DFT results

With DFT-LDA, we obtain for substitutional tin (Sn_V) in vanadium in Im-3m, #229 (1 of 32 replaced) an electronic DOS in a window of about ±0.4 eV centered on the Fermi energy of 1.497 states/eV per atom. With r2SCAN meta-GGA, we obtain for neutral arsenic on the copper site (AsCu) (4-fold site) in La2Cu3AuAs4 in P-4m2, #115 (simulation box of 40 atoms) an electronic DOS in a window of about ±0.4 eV centered on the Fermi energy of 0.308 states/eV per atom. With HISS, we obtain for tantalum monoxide in Pm-3m, #221 an electronic DOS in a window of about ±0.4 eV centered on the Fermi energy of 0.159 states/eV per atom. With DFT (PBEsol), we obtain for Zn2Ga2Al3 in P-1, #2 an electronic DOS in a window of about ±0.4 eV centered on the Fermi energy of 0.370 states/eV per atom.